| crystal | space group | case | theory | remark | result |
|---|---|---|---|---|---|
| Ta$_{3}$Nb$_{3}$CP$_{5}$ | R32, rhombohedral | - | DFT-PBE | doubtful: the cell and its end members may not have kept one structure | mixing enthalpy with respect to P$\bar{6}$m2 TaNbC$_{2}$ and P$\bar{6}$m2 TaNbP$_{2}$ 48.10 meV per atom |
| cubic SrTiO$_{3}$ | - | $\mathrm{Pb_{Sr}}$, 1 in every 7 substituted | DFT-PBEsol | - | substitution energy E$_{sub}$ 4.4 eV |